crystal; space group; case; theory; remark; result
OsCuAl; P4/nmm; -; HSE06; -; "N(E) within ~0.2 eV of EF 0.418 states/eV per atom; GH 106.4 GPa; modulus of elasticity (Hill average) 269.4 GPa; elastic constant C11 367.1 GPa; elastic constant C12 130.1 GPa; elastic constant C13 144.1 GPa"
Ni2GeSb; P-6m2; -; LDA; doubtful; N(E) within ~0.2 eV of EF 0.500 states/eV per atom
Hf3TaP; Pm-3m; -; r2SCAN; -; N(E) within ~0.2 eV of EF 0.533 states/eV per atom
Sr2BaIn; P4mm; -; LDA; -; "N(E) within ~0.2 eV of EF 0.941 states/eV per atom; Fermi-surface average of vF 2.684 10⁵ m/s"
RuB; P-6m2; (11-20) biaxial strain, ε = +1.2%; HLE17; -; "N(E) within ~0.2 eV of EF 0.320 states/eV per atom; Fermi-surface average of vF 6.138 10⁵ m/s"
AuCu2Zn; Pmmm; -; PBEsol; doubtful: the average over energy may be far from the value at the Fermi level itself, and can even change the other way; N(E) within ~0.2 eV of EF 0.288 states/eV per atom
Y3PdZn2; P4/mmm; -; r2SCAN+SOC; -; N(E) within ~0.2 eV of EF 0.627 states/eV per atom
ScPtAl; P-62m; in the unit cell of ScPtGa; HISS+SOC; -; N(E) within ~0.2 eV of EF 0.467 states/eV per atom